DFT results

crystal, case, theory, remark, ⁷¹Ga C_Q [MHz], electric field gradient asymmetry parameter
amorphous InGaZnO₄, "Ga atom (bonded to 4 O at 1.84 to 1.88 Å), defect-free, quenched sample 3", r2SCAN, such values missed their lab check; a learned potential made the glass, -14.8, 0.52